Calculated properties

| compound | symmetry | system | functional | remark | result |
|---|---|---|---|---|---|
| the reaction AlH(CH3)2Cl* + RuCl(CO)3* → Ru(CH3)Cl(CO)3* + AlH(CH3)Cl* on Al/Ru-terminated RuAl(110) | - | - | rev-vdW-DF2 | this method puts whole depositions too far uphill | reaction energy with each species adsorbed separately -0.66 eV |
| amorphous Ga2O3 | - | Ga atom (bonded to 5 O; to 4 O without the defect; 2.49 Å from the defect) at interstitial H (charge -1; as H on metal; nearest metals Ga at 1.5 Å, Ga at 2.5 Å, Ga at 2.8 Å, Ga at 3.2 Å and Ga at 3.4 Å) | r2SCAN | such values missed their lab check; a learned potential made the glass; usually not the lowest form at this charge; the sign means little, as η is near 1 | ⁷¹Ga QCC (C_Q) -20.7 MHz; η_Q 0.90 |
| amorphous Ga-Zn mixed oxide with a molar Ga-to-Zn ratio of 5:1 | - | O atom (bonded to 3 Ga; 3.11 Å from the defect) at an O vacancy (charge 0; the missing O was bonded to 3 Ga; nearest metals Ga at 1.5 Å, Ga at 1.6 Å, Ga at 2.2 Å, Ga at 3.1 Å and Zn at 3.5 Å) | LAK on r2SCAN geometries | such values missed their lab check; a learned potential made the glass | C_Q (e²qQ/h) of ¹⁷O 2.26 MHz |
| reaction Ni(tmeda)(C2H5)Cl* → Ni(tmeda)(C2H4)Cl* + H* on Al-terminated NiAl(100) | - | tmeda: tetramethylethylenediamine | rev-vdW-DF2 | this method puts whole depositions too far uphill; a bond is so stretched that an adsorbate may be little more than its pieces; a pose with a barely broken bond is lower | reaction energy with each species adsorbed separately -1.06 eV |
| non-crystalline HfO2 carrying 6.7 OH per nm² of surface | - | C atom (in a molecule with no bond to the surface; bonded to 3 H and Si; one of 6 alike) of intact adsorbed SiMe3(NHSiMe3), coverage 0.84 × 10¹⁴ cm⁻² | r2SCAN+rVV10 | one small patch, and a learned potential made the glass | length of the C–H bond 1.09 Å; length of the C–Si bond 1.87 Å; Δz above the uppermost heavy atom of the adsorbate-free surface 0.1 Å |
| amorphous SiO2 with 4.1 OH per nm² | - | band of the Si-O stretch of OH bonded to Si (the lower in wavenumber of 2 such; one mode per cell) at the reacting site after the step O-H* + O-MoOCl3* → (O)2MoOCl2* + HCl (earlier: MoOCl4 binds at O-H and loses Cl as HCl), 1.5 nm² cell | PBEsol | not checked against measurements; one small patch, and a learned potential made the glass; another conformer than in r2SCAN+rVV10; the product may have lower forms; rough, from few k-points | total in-plane IR intensity per cell (both components added) 840 km/mol |
| an extra Ir atom in amorphous GeSe2 | - | charge +2, mean over cells' lowest sites | r2SCAN | a learned potential made the glass; the guest binds to a flaw of the glass in some cells | q_Bader(Ir) 0.01 e; net spin moment 1 μB |
| amorphous In-Zn mixed oxide with a molar In-to-Zn ratio of 1:2 | - | Zn atom (bonded to 4 O; 2.64 Å from the defect) at interstitial H (charge -1; as a hydroxyl; nearest metals Zn at 2.4 Å, In at 2.5 Å, Zn at 2.6 Å, In at 2.7 Å and Zn at 2.7 Å) | HSE06 on r2SCAN geometries | such values missed their lab check; a learned potential made the glass; it may ionize in a larger cell; metals trap two of the electrons, and in HSE06 such forms are almost never as stable as charge +1 | C_Q(⁶⁷Zn) -17.8 MHz |
| Si(111) with an on-top H monolayer (one per top Si) plus an additional 3.5 HCl per nm² | - | recoil ejection of Cl from the surface, kick along the outward normal to the Cl atom, which has 1 Cl-Si bond to the surface and is outermost, 1.15 nm² cell at 0 K, one trajectory after a recoil of 4.271 eV, the departing fragment being the kicked atoms with any ligands that hung on them, less any that have broken away | r2SCAN molecular dynamics | - | peak force opposing the fragment's departure 2.69 eV/Å; vertical rise of the escaping fragment at the force maximum 1.72 Å |
| the gas-phase protolysis TiH3Br + H2 → TiH4 + HBr | - | - | collision-limit rate theory on ωB97M-V//ωB97X-D3(BJ) | this method missed its lab check on rates; no saddle was found, and the real rate may be far lower | log10 of an upper limit on the rate constant (cm³ molecule⁻¹ s⁻¹) at 100 °C in the high-pressure limit -36.0; log10 of an upper limit on the rate constant (cm³ molecule⁻¹ s⁻¹) at 200 °C in the high-pressure limit -30.3; log10 of an upper limit on the rate constant (cm³ molecule⁻¹ s⁻¹) at 300 °C in the high-pressure limit -26.5; log10 of an upper limit on the rate constant (cm³ molecule⁻¹ s⁻¹) at 400 °C in the high-pressure limit -23.9 |
| one chlorine atom introduced into the amorphous Ti35Al15N50 structure | - | in one cell, at the highest saddle of the easiest endless path, with nearby atoms Al 2.14, Ti 2.32, Ti 2.36, Ti 2.63 Å away | r2SCAN | a learned potential made the glass | q_Bader(Cl) -0.95 e; partial atomic volume Ω_Cl (rough estimate) 22.3 Å3; largest shift in a host atom's position (one nitrogen atom) 0.91 Å |
| pristine Ru(0001) slab | - | band of the C-C stretch of CH bonded to two C and Co (mixed with the bend of CH bonded to two C and Co; the higher in wavenumber of 2 such; 2 modes per cell) at the reacting site after the step CoCp(CO)2 → Co(C5H5)(CO)* + CO*, computational cell 1.0 nm² in area | rev-vdW-DF2 | the product may have lower forms | ⟨d⟩ of the stretching bonds 1.432 Å |
| monoclinic Al3YN4 | Cm, no. 8 | substitutional strontium impurity at the yttrium site (Sr_{Y}), chemically ordered alloy | DD-RSH-CAM | the carriers may be the host's own; a charge may not be stable; this method missed its lab check | (+/3+) defect level above the top of the valence band 1.01 eV; (+/3+) defect level below the bottom of the conduction band 3.25 eV; (0/+) defect level above the top of the valence band 1.11 eV; donor ionization energy (0/+) 3.15 eV |
| the reaction Mo(C6H6)2* → Mo(cyclo[CCHCHCHCHCH])(C6H6)* + H* on Mo(321) precovered with 6.6 CO per nm² | - | 1.67 nm² cell | harmonic transition-state theory on optB88-vdW//rev-vdW-DF2 | the same calculation in rev-vdW-DF2 missed its lab check on clean surfaces' barriers; a bond is so stretched that an adsorbate may be little more than its pieces; may be too fast, as any rise to the separated fragments isn't counted | base-10 logarithm of the forward reaction rate constant in s⁻¹ at 200 °C 5.6; base-10 logarithm of the forward reaction rate constant in s⁻¹ at 300 °C 7.0; base-10 logarithm of the forward reaction rate constant in s⁻¹ at 400 °C 8.0 |
| amorphous In-Ga mixed oxide with a molar In-to-Ga ratio of 2:1 | - | O atom (bonded to 1 In and 2 Ga at 1.89 to 2.14 Å), sample 5, generated by quenching, no defect introduced | r2SCAN | such values missed their lab check; a learned potential made the glass | C_Q (e²qQ/h) of ¹⁷O 4.73 MHz; η_Q 0.60 |
| amorphous In-Ga mixed oxide with a molar In-to-Ga ratio of 1:5 | - | O atom (bonded to 3 Ga; 2.78 Å from the defect) at an O vacancy with one H 2.2 Å away (charge -1; as H on metal; the missing O was bonded to 3 Ga; the metals nearest to the vacant site are Ga at 1.5 Å, Ga at 1.6 Å, Ga at 2.2 Å, In at 3.2 Å and Ga at 3.4 Å) | LAK on r2SCAN geometries | such values missed their lab check; a learned potential made the glass; metals trap two of the electrons, and in HSE06 such forms are almost never as stable as charge +1 | C_Q (e²qQ/h) of ¹⁷O 5.60 MHz |
| MgCp2 adsorbed on bare rutile TiO2(110) | - | coverage 0.87 per nm², reacted: split into MgC5H5 (on O) and C5H5 (on Ti), 5 Mg-C bonds opened | HSE06-D3//r2SCAN+rVV10 | not checked against measurements; depends on the slab's thickness; other products may be lower | reactive adsorption energy relative to the gas-phase molecule (negative = exothermic) -2.25 eV |
| 2H-WSe2 | - | molybdenum–chlorine defect pair (Mo_{W}–Cl_{Se}), 2H polytype, at the measured lattice, charge +1, Cs symmetry, atom: the defect's Cl, with 2 W and 1 Mo as neighbours | r2SCAN | - | on-site IFC along the stiffest principal axis (rest of the lattice fixed) 10.2 eV/Å²; on-site force constant along the intermediate principal axis (all other atoms fixed) 9.52 eV/Å²; smallest eigenvalue of the on-site force-constant matrix with all other atoms held fixed 9.32 eV/Å² |
| amorphous In-Ga-Zn oxide (In:Ga:Zn = 1:3:6) | - | Zn atom (neighbours O at 1.95, 2.11 and 2.23 Å; H at 1.73 Å; nearest metal Zn at 2.67 Å; 1.66 Å from the defect) at an O vacancy with one H 2.3 Å away (charge -1; as H on metal; the missing O was bonded to 1 Ga and 3 Zn; the metals nearest to the vacant site are Ga at 1.5 Å, Zn at 1.7 Å, Zn at 1.7 Å, Zn at 2.6 Å and In at 3.4 Å) | r2SCAN | such values missed their lab check; a learned potential made the glass; metals trap two of the electrons, and in HSE06 such forms are almost never as stable as charge +1 | C_Q(⁶⁷Zn) -8.8 MHz; η_Q 0.73 |
| amorphous Ga-Zn oxide (Ga:Zn = 2:1) | - | O atom (of a hydroxyl; neighbours Ga at 1.91 Å (which has 5 O), Zn at 1.93 Å (4 O); H at 0.984 Å; 0.98 Å from the defect) at interstitial H (charge +1; as a hydroxyl; nearest metals Ga at 2.4 Å, Ga at 2.5 Å, Zn at 2.5 Å, Ga at 2.6 Å and Ga at 3.4 Å) | HSE06 on r2SCAN geometries | such values missed their lab check; a learned potential made the glass; includes a lasting rearrangement of the glass | C_Q (e²qQ/h) of ¹⁷O -5.65 MHz; η_Q 0.76 |
| clean bixbyite In2O3(111) surface | - | Cl atom (bonded to 2 In of the surface) of reacted ZrCl4 (split into Cl3Zr (on In and O) and Cl (on In)), coverage 0.56 × 10¹⁴ cm⁻² | r2SCAN on r2SCAN+rVV10 geometries | other products may be lower | atoms-in-molecules (AIM) charge on Cl in the ground state -0.66 e; Bader atomic charge q(Cl) in the core-hole final state, hole charge counted 0.02 e; gain in QTAIM electron population of the adsorbate due to the core hole (exaggerates the charge transfer) 0.27 |
| fcc Cu Σ13 (431)[-111] symmetric tilt grain boundary containing Bi | - | Γ = 1/0.98 atoms/nm² | r2SCAN | this method missed its lab check | segregation energy at the most stable site, relative to a substitutional site in bulk Cu (negative = favorable segregation) -1.47 eV |
| reaction of HF with AlF2(H2O)–NHAl(OH)2(H2O) (model compound for AlN) that cleaves the Al–N linkage in aqueous solution | - | with 3 extra explicit water molecules and 1 M etchant, route where the new group first attaches to the metal | PBE0-D3(BJ)/SMD//B3LYP-D4 | this method missed its lab check; the change with temperature is unreliable; the metal has fewer neighbors than in many solids, so may react far more easily than its film; the metal may hold too few waters; ωB97M-V's barriers on metals are below measured ones; forms with a further bridge, which can be much lower, were left out | decadic logarithm of the Eyring–Polanyi rate per bond in s⁻¹ at 80 °C with etchant at 1 mol dm⁻³ 7.3 |
| cubic Ta | Im-3m, no. 229 | random distribution of Cu on the Ta sublattice, N_defects/N_sites = 3.0/100, static ions, directional average | PBEsol + Kubo-Greenwood | - | ρ_0 13.6 uOhm cm; specific residual resistivity of the defects ρ_0/c 4.5 μΩ cm per % of sites |
| Li+Y co-substituted rocksalt ZnO (cation-site fractions: 16.7% Li, 16.7% Y) | - | relaxed lattice parameters and positions (zero stress), one Zn32Li8Y8O48 SQS, no configurational averaging | r2SCAN+rVV10 | - | effective coordination number of Zn 5.7; mean bond length at Zn sites 2.135 Å; effective coordination number of Y 5.8; mean bond length at Y sites 2.233 Å; effective coordination number of Li 4.8; mean bond length at Li sites 2.132 Å |
| hexagonal La2O3 | - | hafnium–fluorine defect pair (Hf_{La}–F_{O}), lowest formation energy configuration for each q | HSE06 | the supercell may bias an open shell's anisotropy; not checked against measurements | formation energy shift per percent of tensile biaxial (001) strain, q = -1, at E_F = E_V -91 meV/%; lowest slope of formation energy vs. tensile strain among defect orientations, uniaxial stress along [100], charge -1, Fermi level at the valence band maximum -78 meV/%; formation energy change per unit tensile strain under [100] uniaxial stress, highest value over orientations, q = -1, E_F at the valence band maximum 31 meV/% |
| orthorhombic Si2N2O | Cmc2_1, no. 36 | phosphorus–fluorine defect pair (P_{Si}–F_{O}), charge +1, spin 1/2, about C1 symmetry, nucleus: F with 1 Si at 1.60 Å, part of the defect, 2.86 Å from the atom with the most spin | PBEsol on HSE06 geometries | in a test radical the isotropic part was over 25% off the all-electron value | isotropic ¹⁹F hyperfine coupling constant 9.67 MHz; axial component b of the fluorine-19 hyperfine interaction (A∥ = a_iso + 2b) 1.28 MHz |
| hydroxylated α-Al2O3(0001), with 15.3 bridging OH per nm² | - | band of the O-H stretch of hydrogen-bonded OH bonded to two Al (one mode per cell) at the reacting site after the step Ru(dmbd)(CO)3 → Ru(dmbd)(CO)2* + CO (dmbd = 2,3-dimethylbutadiene), 1.4 nm² cell | r2SCAN+rVV10 | the product may have lower forms | ⟨d⟩ of the stretching bonds 0.966 Å; Cartesian harmonic force constant k coupling the two atoms along their bond 46.2 eV/Å²; hydrogen-bonding distance r(H···C) 2.19 Å |
| the reaction Ti(cyclo[CCHCHCHCH])(Cp)* → Ti(Cp)* + cyclo[CCHCHCHCH]* on N/Ti-terminated TiN(100) | - | - | harmonic transition-state theory on r2SCAN+rVV10//rev-vdW-DF2 | the same calculation in rev-vdW-DF2 missed its lab check on barriers | base-10 logarithm of the forward reaction rate constant in s⁻¹ at 200 °C -3.5; base-10 logarithm of the forward reaction rate constant in s⁻¹ at 300 °C -0.5; base-10 logarithm of the forward reaction rate constant in s⁻¹ at 400 °C 1.6; log10 of the reverse rate coefficient in s⁻¹ per surface site at 300 °C, for unit coverages of the reacting species 12.2 |
| an O vacancy near the interface of SiO2 on relaxed Si0.25Ge0.75(001) | - | 0.1 Å into the Si0.25Ge0.75 from interface 1, total charge 0, reaction: Si-Si + H2 → Si-H + H-Si | RPBE + transition-state theory with a kT/h prefactor | one path at one site in one model; may include a change elsewhere in the stack; the reactants have a lower arrangement; not checked against measurements | log10 of the forward rate constant (s⁻¹) from the ZPE-corrected barrier at 125 °C -14.1; log10 of the forward rate constant (s⁻¹) from the ZPE-corrected barrier at 400 °C -2.9 |
| gas-phase dissociative ionization e⁻ + SbMe2(NEt2) → SbMe2 + NEt2⁺ (rearranged) + 2 e⁻ | - | - | B2GP-PLYP-D3(BJ)//ωB97X-D3(BJ) | not checked against measurements | thermodynamic threshold (T = 0 K) 7.29 eV |
| amorphous InGaZnO4 of low density (4.75 g/cm³) | - | O atom (neighbours Ga at 1.79 Å (which has 4 O), Ga at 1.85 Å (4 O), In at 2.08 Å (6 O)), defect-free, quenched sample 7, 1 eV broadening, energy scale calibrated to ZnO's measured peak | r2SCAN with a full core hole | such values missed their lab check; a learned potential made the glass | O K-edge XANES onset energy at σ = 0.25 Mb 532.88 eV; absorption-weighted mean photon energy ⟨E⟩ at the O K edge from 528 to 548 eV 539.18 eV; energy of the 1st of 3 peaks in the oxygen K-edge X-ray absorption spectrum 534.5 eV; E_peak (O K-edge XAS, 2nd of 3 peaks) 538.1 eV; energy of the 3rd of 3 peaks in the O K-edge XAS spectrum 543.2 eV |